DFT results

At the r2SCAN+rVV10 level, C14H14BrNO3 (P-1) shows a mean Bader charge (C) of 0.28 e, a mean Bader charge (H) of 0.09 e, a mean Bader charge (O) of -1.21 e, a mean Bader charge (N) of -1.33 e and a mean Bader charge (Br) of -0.21 e.
According to r2SCAN+rVV10, C20H16F2Ge (Cc) has a mean Bader charge (Ge) of 1.60 e, a mean Bader charge (C) of -0.06 e, a mean Bader charge (H) of 0.06 e and a mean Bader charge (F) of -0.69 e.
At the r2SCAN level, BaBi(BF4)F6 (Pnma) shows a mean Bader charge (Ba) of 1.82 e, a mean Bader charge (Bi) of 3.05 e, a mean Bader charge (B) of 2.53 e and a mean Bader charge (F) of -0.74 e.
At the r2SCAN+rVV10 level, K4InCl5 (potassium indium chloride) (C2/m) shows a mean Bader charge (K) of 0.85 e, a mean Bader charge (In) of 0.77 e and a mean Bader charge (Cl) of -0.83 e.
According to r2SCAN+rVV10, C10H22N4O8 (P1) has a mean Bader charge (C) of 0.76 e, a mean Bader charge (H) of 0.35 e, a mean Bader charge (O) of -1.26 e and a mean Bader charge (N) of -1.29 e.
According to r2SCAN, intermetallic Y3Mg3Ir2Pd (P-62m) has a mean Bader charge (Y) of 1.62 e, a mean Bader charge (Mg) of 1.42 e, a mean Bader charge (Ir) of -3.00 e and a mean Bader charge (Pd) of -3.12 e.
According to r2SCAN, intermetallic Zr10In3Bi3 (P-62m) has a mean Bader charge (Zr) of 0.98 e, a mean Bader charge (In) of -1.63 e and a mean Bader charge (Bi) of -1.64 e.
According to r2SCAN+U, Fr3MoF7 (francium molybdenum fluoride) (P4/mbm) has a mean Bader charge (Fr) of 0.94 e, a mean Bader charge (Mo) of 2.61 e and a mean Bader charge (F) of -0.78 e.
At the r2SCAN+rVV10 level, LiInP2Se6 (C2) shows a mean Bader charge (Li) of 0.89 e, a mean Bader charge (In) of 1.20 e, a mean Bader charge (P) of 0.42 e and a mean Bader charge (Se) of -0.49 e.
At the r2SCAN+rVV10 level, Cs2FeVS4 (cesium iron vanadium sulfide) (Fddd) shows a mean Bader charge (Cs) of 0.83 e, a mean Bader charge (Fe) of 0.94 e, a mean Bader charge (V) of 1.50 e and a mean Bader charge (S) of -1.02 e.
According to r2SCAN, Pt7GaGe2Bi2 (I4/mmm) has a mean Bader charge (Pt) of -0.54 e, a mean Bader charge (Ga) of 0.99 e, a mean Bader charge (Ge) of 0.69 e and a mean Bader charge (Bi) of 0.71 e.
According to r2SCAN, intermetallic PdAu5Zn4 (P4/mmm) has a mean Bader charge (Pd) of 0.02 e, a mean Bader charge (Au) of -0.52 e and a mean Bader charge (Zn) of 0.64 e.